crystal  symmetry  case  theory  remark  result  lab value
monoclinic YAgS2  C2  -  GGA-PBEsol  -  bulk modulus 76 GPa  -
full-Heusler VRu2Si  -  at 10 GPa  r²SCAN  not the ground state; without LO-TO splitting  highest zone-center phonon 323 cm⁻¹  -
monoclinic ordered Mg0.4Cd0.6Se0.2S0.8  Cm  -  r²SCAN  -  mean electronic relative permittivity 4.813; long-wavelength refractive index (mean over directions) 2.194  -
Ir2In2B  Immm  -  HSE  -  formation energy -0.34 eV per atom  -
Ba2CdO3  P-3m1  -  HSE  -  calculated smallest direct gap 3.751 eV  -
hexagonal WN2 (tungsten dinitride)  P-6m2  -1.2% biaxial strain in the (10-10) plane  r²SCAN+SOC  -  energy relative to the unstrained cell 7.353 meV/atom; mean in-plane stress, positive in tension -10.87 GPa  -
rhombohedral RbK2Cu3P2  R-3m  -  OFR2  -  formation energy -0.37 eV per atom  -
monoclinic ordered Cd0.5Zn0.5Sn0.5Ge0.5S2  Pm  -  HSE  doubtful: it includes the strain energy of another functional's geometry  formation energy -0.53 eV per atom  -
orthorhombic ordered Sc0.5In0.5N  Pmmn  -  PET-OMAD-S (machine-learned potential)  -  bulk modulus 177 GPa  -
tetragonal Ti2Pd2NiCuZn2  P-4m2  -  PET-OMat-S (machine-learned potential)  -  shear modulus (Hill average) 21.22 GPa; Young's modulus (Hill average) 60.65 GPa; elastic constant C11 205.9 GPa; elastic constant C12 78.51 GPa; elastic constant C13 141.0 GPa; elastic constant C33 143.0 GPa  -
half-Heusler LiZnAs  F-43m  -2% uniaxial strain along [110]  HSE  -  calculated band gap 1.54 eV  unstrained LiZnAs (F-43m): band gap = 1.51 eV
rhombohedral InAlS3  R3c  -  r²SCAN  -  electron effective mass 0.17 electron masses  -